Calculations on an ordered monolayer of the thiol C10H5F17S (R-SH → RS* + ½ H2, R = 1H,1H,2H,2H-perfluorodecyl) on clean aluminum (111) surface (3.63 molecules per nm², 1 per cell) with BEEF-vdW on rev-vdW-DF2 geometries (remark: not checked against measurements) yield a work function of the uncoated surface of 4.28 eV.